Computed values

crystal	case	method	remark	smallest bond length d(N–C) [Å]	N-C bond length (max) [Å]	N-Ti bond distance [Å]	perpendicular height above the outermost heavy atom of the adsorbate-free substrate [Å]
hydroxylated anatase TiO2(001), with 4.7 terminal OH per nm²	N atom (in C9H24N3Ti; bonded to 2 C and Ti; one of 3 alike) of the adsorbed product of the step O-H* + Ti(NEtMe)4 → O-Ti(NEtMe)3* + HNEtMe, coverage 0.78 per nm²	r2SCAN+rVV10	the real surface's full reconstruction is left out; the product may have lower forms	1.44	1.46	1.88	2.4